Calculations on tetragonal La2MoO5 (space group P4/m) with r2SCAN+U yield a formation energy per atom of -3.16 eV/atom.

Calculations on orthorhombic Y5Ge6 (space group Cmmm) with r2SCAN yield a formation energy per atom of -0.86 eV/atom.

With r2SCAN, we obtain for SrAg2Ge2 (space group I4/mmm) a formation energy per atom of -0.37 eV/atom.

Calculations on monoclinic Nb2S (space group C2/m) with r2SCAN yield a formation energy per atom of -0.78 eV/atom.

With r2SCAN, we obtain for GaAsO4·H2O (space group P-1) a formation energy per atom of -1.44 eV/atom.

Calculations on cubic CdZn3Se4 (space group P-43m) with r2SCAN+rVV10 yield a formation energy per atom of -0.79 eV/atom.

With r2SCAN, we obtain for hexagonal Ba3CaRu2O9 (space group P63/mmc) a formation energy per atom of -2.38 eV/atom.

With PBEsol, we obtain for hexagonal Mo2Ni3Ge (space group P63/mmc) a formation energy per atom of -0.23 eV/atom.

Calculations on tetragonal Th3OsC3 (space group P4/mmm) with r2SCAN yield a formation energy per atom of -0.33 eV/atom.

Calculations on orthorhombic K2SrF4 (space group Pbam) with r2SCAN yield a formation energy per atom of -3.45 eV/atom.

Calculations on orthorhombic C3H9O3NS (space group P212121) with r2SCAN+D4 yield a formation energy per atom of -0.53 eV/atom.

With r2SCAN+U+rVV10, we obtain for monoclinic Rb2Zn(SO4)2·6H2O (space group P21/c) a formation energy per atom of -1.45 eV/atom.

Calculations on orthorhombic RbCu2S3 (space group Cmcm) with r2SCAN yield a formation energy per atom of -0.57 eV/atom.

With r2SCAN, we obtain for hexagonal Zr3AsTe3 (space group P63/m) a formation energy per atom of -1.15 eV/atom.

With r2SCAN, we obtain for La2Mo4O15 (space group P-1) (no spin) a formation energy per atom of -2.60 eV/atom.

With r2SCAN, we obtain for orthorhombic La2CoO4 (space group Cmce) a formation energy per atom of -2.94 eV/atom.